| Crystal | Case | Theory | Remark | Result |
|---|---|---|---|---|
| diffusion of H toward the bulk at the stepped Ru(10-15) surface | H coverage 9.9 nm⁻² (10 per cell), least strongly bound atom, lowest-energy subsurface site at depth ≤ 2.15 Å → lowest-energy site at depth 2.15–4.3 Å, others stay on the surface | RPBE on rescaled rev-vdW-DF2 geometries | not checked against measurements | effective barrier for the overall process, ZPE not included 0.63 eV |
| hydroxylated m-HfO2(-111) with 2.3 terminal and 2.3 bridging OH groups per nm² | reaction (O)2Hf(NEtMe)2* + H2O → (O)2Hf(NEtMe)(OH)* + HNEtMe (co-reactant's ligand exchange; following O-H* + Hf(NEtMe)4 → O-Hf(NEtMe)3* + HNEtMe and then O-H* + O-Hf(NEtMe)3* → (O)2Hf(NEtMe)2* + HNEtMe; the grafted Hf is bonded to three O of the surface), in-plane supercell area 1.31 nm² | HSE06-D3(BJ)//r²SCAN+rVV10 | r2SCAN+rVV10 missed its lab check on barriers; the path ends above the lowest product, and the step's own rise may be far lower | overall reaction barrier, maximum energy rise from any state to a subsequent state, including product desorption 1.42 eV |